Simulation summary

crystal & space group & system & theory & cell volume per atom [Å^3/atom] \\
\hline
chalcopyrite As$_{2}$CdSn & - & +1.5% biaxial strain in the (110) plane & r2SCAN meta-GGA & 28.9 \\
ScAl6GaN8 & P3m1 & - & SevenNet-0+D3(BJ) (machine-learned potential) & 11.0 \\